DFT results

Mg2O7Zn5 (R3m), neutral oxygen monovacancy (V(O)) (site 6 of 7), vs. pure elements, 42 atoms/cell; DFT (PBE); energy of formation: 4.20 eV
Cu3Au-type InLa3, neutral indium monovacancy (V(In)), In-rich limit, 32-atom supercell; PET-MAD-S 1.6 (machine-learned potential); energy of formation: 2.35 eV
AuHf2 (I4/mmm), neutral interstitial hydrogen atom (H(i)), (001) biaxial strain ε = -0.75%, 27-atom cell, Hf-rich limit; DFT (r2SCAN); energy of formation: -0.46 eV
tungsten trisulfide (WS3) (Imma), neutral tungsten monovacancy (V(W)), S-rich limit, 32-atom supercell; PET-OMat-S (machine-learned potential); energy of formation: 1.34 eV
CdMgTe2 (R3m), neutral magnesium antisite on the cadmium site (Mg(Cd)), vs. pure elements, 28 atoms/cell; SevenNet-l3i5 (machine-learned potential); energy of formation: -0.81 eV
SSe7Sn4 (Pm), neutral sulfur antisite on the selenium site (S(Se)) (site 2 of 7), vs. pure elements, 24 atoms/cell; r2SCAN+rVV10 (remark: doubtful: it includes the strain energy of another functional's geometry); energy of formation: -0.18 eV
S3Se2Zn5 (Cm), neutral zinc monovacancy (V(Zn)) (site 4 of 5), vs. pure elements, 30 atoms/cell; DFT (r2SCAN) (remark: doubtful: it includes the strain energy of another functional's geometry); energy of formation: 4.24 eV
Ge2Si (Pmn2_1), neutral silicon monovacancy (V(Si)) (site 1 of 2), Ge-rich limit, 24-atom supercell; PET-OMat-S (machine-learned potential); energy of formation: 2.48 eV
AlInO3 (P6_3/mmc), neutral indium monovacancy (V(In)), vs. pure elements, 30 atoms/cell; DFT (PBEsol); energy of formation: 8.78 eV
LiRhAl2 (I4/mmm), neutral Al-on-Li antisite, under +2% of biaxial strain in the (001) plane, 32-atom cell, from the pure elements; DFT (r2SCAN) (remark: doubtful: it includes the strain energy of another functional's geometry); energy of formation: 0.73 eV
Al2RhRu (Pm), neutral ruthenium monovacancy (V(Ru)) (site 1 of 3), vs. pure elements, 24 atoms/cell; PET-MAD-S 1.6 (machine-learned potential); energy of formation: 1.60 eV
Be3ZnO4 (I-42m), neutral Zn vacancy, under +0.5% of biaxial strain in the (001) plane, 32-atom cell, from the pure elements; MACE-MPA-0 (machine-learned potential); energy of formation: 4.33 eV
Mo3Te8W (P-6m2), neutral tellurium monovacancy (V(Te)) (site 4 of 4), vs. pure elements, 36 atoms/cell; vdW-DF-cx (remark: doubtful: it includes the strain energy of another functional's geometry); energy of formation: 2.53 eV
Ba4GeIn2Mg2Si3 (Fmm2), neutral native magnesium interstitial (Mg(i)), vs. pure elements, 24 atoms/cell; DFT (r2SCAN); energy of formation: 0.46 eV
hafnium oxide (HfO2) (Pca2_1), neutral hafnium monovacancy (V(Hf)), O-rich limit, 24-atom supercell; DFT (PBE); energy of formation: 5.33 eV
Ca2Y2CAs2 (P-6m2), neutral C vacancy, 28-atom cell, from the pure elements; PET-MAD-S 1.6 (machine-learned potential); energy of formation: 0.50 eV
Ge2Sc2Te5 (P-3m1), neutral tellurium antisite on the scandium site (Te(Sc)), vs. pure elements, 36 atoms/cell; PET-OMat-S (machine-learned potential) (remark: doubtful: it includes the strain energy of another functional's geometry); energy of formation: 2.78 eV
C2MoTi (R-3m), neutral carbon monovacancy (V(C)), vs. pure elements, 28 atoms/cell; DFT (PBE); energy of formation: -0.36 eV
WMoSi4 (P21/m), neutral W vacancy, 24-atom cell, from the pure elements; DFT (PBE); energy of formation: 3.14 eV
AsClO4Y4 (P2/m), neutral oxygen monovacancy (V(O)) (site 2 of 2), vs. pure elements, 30 atoms/cell; DFT (r2SCAN) (remark: doubtful: it includes the strain energy of another functional's geometry); energy of formation: 6.82 eV
3R-indium monoselenide, neutral indium antisite on the selenium site (In(Se)) (site 2 of 2), In-rich limit, 28-atom supercell; PET-MAD-S 1.6+D3(BJ) (machine-learned potential); energy of formation: 1.70 eV
Al6GaInN8 (Pm), neutral nitrogen monovacancy (V(N)) (site 1 of 8), vs. pure elements, 32 atoms/cell; SevenNet-l3i5+D3(BJ) (machine-learned potential); energy of formation: 4.74 eV
N3NbTiZr (I4mm), neutral nitrogen monovacancy (V(N)) (next to 1 Nb, 4 Ti and 1 Zr), biaxially strained by -1% in the (001) plane, supercell of 30 atoms, pure-element chemical potentials; PET-MAD-S 1.6 (machine-learned potential); energy of formation: 2.32 eV
TaNiSi (F-43m), neutral Ta vacancy, 24-atom cell, from the pure elements; DFT (PBEsol); energy of formation: -0.51 eV
AlIn2N3 (P3m1), neutral indium monovacancy (V(In)) (site 1 of 2), vs. pure elements, 24 atoms/cell; DFT (PBEsol); energy of formation: 6.53 eV
InGa4Sb5 (Cm), neutral H interstitial, 30-atom cell, from the pure elements; SevenNet-0 (machine-learned potential); energy of formation: 0.58 eV
spinel zinc gallate (Fd-3m), neutral zinc antisite on the gallium site (Zn(Ga)), vs. pure elements, 28 atoms/cell; DFT (LDA) (remark: doubtful: it includes the strain energy of another functional's geometry); energy of formation: 2.85 eV
Sb2Se2Te (R-3m), neutral Te vacancy, 35-atom cell, from the pure elements; PET-MAD-S 1.6+D3(BJ) (machine-learned potential); energy of formation: 1.36 eV
MoSeTe3W (P3m1), neutral selenium antisite on the tellurium site (Se(Te)) (site 2 of 3), vs. pure elements, 24 atoms/cell; DFT (PBE) (remark: doubtful: it includes the strain energy of another functional's geometry); energy of formation: -0.75 eV
HfSTe (P3m1), neutral sulfur monovacancy (V(S)), vs. pure elements, 27 atoms/cell; PET-OMAD-S (machine-learned potential) (remark: doubtful: it includes the strain energy of another functional's geometry); energy of formation: 3.91 eV
chalcopyrite zinc germanium phosphide, neutral zinc monovacancy (V(Zn)), vs. pure elements, 32 atoms/cell; DFT (r2SCAN) (remark: doubtful); energy of formation: 3.38 eV
MoTe4W (P2_1/m), neutral tellurium monovacancy (V(Te)) (site 4 of 4), vs. pure elements, 24 atoms/cell; PBE+D3(BJ); energy of formation: 2.34 eV